Simulation summary

Within DFT-LDA, BiNi4In4Sb3 (P-43m) is found to have a cell volume per atom of 19.8 Å³ per atom.

Zn4Pd4CaBa (Cmmm) was studied in r2SCAN meta-GGA, where its cell volume per atom equals 20.0 Å³ per atom.

Within PET-OMat-S (machine-learned potential), InAl2Y6Mg3 (Immm) is found to have a cell volume per atom of 25.5 Å³ per atom.

GaAl2P3 (Imm2) (+1% uniaxial strain along [100]) was studied in PET-OMat-S+D3(BJ) (machine-learned potential), where its cell volume per atom equals 20.3 Å³ per atom.